Calculated properties

Li$_2$Ga (Cmcm), after r2SCAN structural relaxation, unit cell with c < a < b by HSE06 + Boltzmann transport with a constant mean free path (remark: the same calculation in r2SCAN missed its lab check) => apparent carrier concentration from the magnitude of the mean Hall coefficient at 295 K 4.72 ×10²² cm⁻³, Hall mobility per nm of mean free path at 295 K 0.835 cm²/Vs
the product complex of the gas-phase protolysis Rh(Me-amd)(CO)2 + HI → RhI(CO)2 + HMe-amd, singlet; HMe-amd: N,N'-dimethylacetamidine, Me-amd: N,N'-dimethylacetamidinate by ωB97X-D3(BJ) => Rh–N distance (bond broken in the reaction) 2.09 Å, Mayer bond order of the Rh–N bond broken in the reaction 0.37, H–I distance (bond broken in the reaction) 3.17 Å, Mayer bond order of the H–I bond broken in the reaction 0.00, Rh-I internuclear distance for the bond formed in going from reactants to products 2.62 Å, Rh-I Mayer bond order (bond formed by the reaction) 0.81